compound  symmetry  system  theory  calculated electronic band gap [eV]  observed
wurtzite AlSb  P63mc  +1% biaxial strain in the (0001) plane  HSE06@PBE  1.34  unstrained AlSb (phase not stated): band gap = 1.6 eV (indirect, approximate absorption edge, optical absorption)
Al₂BiLaO₆  R3, rhombohedral  -  PBEsol0  5.06  -